{"formula": "tetragonal NbNiAl2 (100)", "sg": "I-4m2, tetragonal", "case": "9.4 Å thick layer", "xc": "GGA-PBEsol", "E_surf [J/m2]": 2.01}
{"formula": "rhombohedral cesium monoxide (Cs2O)", "sg": "R-3m, rhombohedral", "case": "(11-20) facet, 6.4 Å thick layer", "xc": "DFT-LDA", "E_surf [J/m2]": 0.44}
{"formula": "LaCuOS", "sg": "P4/nmm", "case": "(100) surface, 8.0 Å film", "xc": "MACE-MPA-0 (machine-learned potential)", "E_surf [J/m2]": 0.70}
{"formula": "monoclinic SnGe2O6 (001)", "sg": "C2/c, monoclinic", "case": "10.6 Å thick layer", "xc": "GGA-PBE", "remark": "doubtful: it includes the strain energy of another functional's geometry", "E_surf [J/m2]": 1.18}
{"formula": "TaNbAsP", "sg": "Pc", "case": "(010) surface, 4.8 Å film", "xc": "GGA-PBEsol", "E_surf [J/m2]": 1.95}
{"formula": "quartz (silicon dioxide)", "sg": "P3_221, trigonal", "case": "(0001) facet, 9.1 Å thick layer", "experiment": "SiO2 (quartz, P3121): mean surface energy = 0.78 J/m² (powder)", "xc": "WC", "remark": "doubtful: it includes the strain energy of another functional's geometry", "E_surf [J/m2]": 2.34}
{"formula": "C2Si", "sg": "P3m1", "case": "(11-20) surface, 5.9 Å film", "xc": "Tersoff (force field)", "E_surf [J/m2]": 0.74}
{"formula": "zinc-blende GaSb", "sg": "F-43m", "case": "(110) surface, 8.6 Å film", "xc": "r²SCAN", "E_surf [J/m2]": 0.56}
{"formula": "hcp copper (0001)", "sg": "P6_3/mmc, hexagonal", "case": "10.3 Å thick layer", "experiment": "Cu (Fm-3m): mean surface energy = 1.67 J/m² (near melting point)", "xc": "revPBE", "E_surf [J/m2]": 1.19}
{"formula": "hexagonal hafnium mononitride (HfN)", "sg": "P6_3/mmc, hexagonal", "case": "(10-10) facet, 8.2 Å thick layer", "xc": "GGA-PBEsol", "remark": "doubtful: it includes the strain energy of another functional's geometry", "E_surf [J/m2]": 2.42}
{"formula": "monoclinic ordered Zr0.5Ti0.5Si2 (110)", "sg": "C2/m, monoclinic", "case": "10.5 Å thick layer", "xc": "SevenNet-0 (machine-learned potential)", "E_surf [J/m2]": 1.63}
{"formula": "AgCu2Sn", "sg": "Cmcm", "case": "(001) surface, 4.4 Å film", "xc": "GGA-PBEsol", "E_surf [J/m2]": 0.99}